{"formula": "La10Si8N3", "sg": "P-62m", "xc": "r2SCAN meta-GGA", "optical dielectric constant (real part, 633 nm)": 6.2, "imaginary part of the dielectric function at 633 nm": 16}